DFT results

According to r2SCAN, ScCuZn2 (F-43m, #216) has a plasma frequency ωp of 5.22 eV, an rms Fermi velocity ⟨v_F²⟩^(1/2) of 6.54 ×10⁵ m/s and a ρ0 × λ of 12.4 ×10⁻¹⁶ Ω m².
At the r2SCAN level, LaMgCu2Ga2 (P-3m1) shows a C11 of 160 GPa, a C12 of 59.6 GPa, a C13 of 43.9 GPa, a C33 of 131 GPa, a C44 of 42.4 GPa and a C14 of 10.9 GPa.
At the r2SCAN+rVV10 level, Ag2Al2TeSe3 (C2, #5) shows a C44 of 22.0 GPa, a C55 of 14.3 GPa, a C66 of 21.9 GPa, a C15 of -7.6 GPa, a C25 of 0.9 GPa and a C35 of 3.3 GPa.
At the r2SCAN+rVV10 level, BaYCl5 (C2/c, #15) shows an enthalpy of formation of -2.76 eV/atom.